First-principles data

B2 CoGa [No. 221], tungsten at the gallium position (W<sub>Ga</sub>), substituted fraction x = 1/16 by MS-PBEl (remark: doubtful: it includes the strain energy of another functional's geometry) → substitutional energy 0.37 eV
Mo<sub>3</sub>O<sub>8</sub>Zn<sub>2</sub> [No. 186], arsenic at the oxygen position (As<sub>O</sub>) (next to 2 Mo and 1 Zn), substituted fraction x = 1/16 by mBEEF (remark: doubtful: it includes the strain energy of another functional's geometry) → substitutional energy 5.83 eV
Ag<sub>3</sub>Cu<sub>2</sub>NiSn<sub>2</sub> [No. 115], cobalt at the nickel position (Co<sub>Ni</sub>), substituted fraction x = 1/4 by PBEsol → substitutional energy 0.65 eV
G-phase Al<sub>12</sub>Mn, bismuth at the manganese position (Bi<sub>Mn</sub>), substituted fraction x = 1/4 by SevenNet-l3i5 (machine-learned potential) → substitutional energy 4.16 eV
chalcopyrite copper indium ditelluride, zinc at the copper position (Zn<sub>Cu</sub>), substituted fraction x = 1/8 by optB88-vdW (remark: doubtful: it includes the strain energy of another functional's geometry) → substitutional energy -0.10 eV
In<sub>3</sub>Ir [No. 136], mercury at the indium position (Hg<sub>In</sub>) (2-fold site), substituted fraction x = 1/24 by SG4 (remark: doubtful: it includes the strain energy of another functional's geometry) → substitutional energy -0.02 eV
CoIn<sub>5</sub>La [No. 123], zirconium at the lanthanum position (Zr<sub>La</sub>), substituted fraction x = 1/4 by PBEsol → substitutional energy 1.07 eV
CoZnZr<sub>2</sub> [No. 123], titanium at the zirconium position (Ti<sub>Zr</sub>), substituted fraction x = 1/16 by PBEsol → substitutional energy 0.10 eV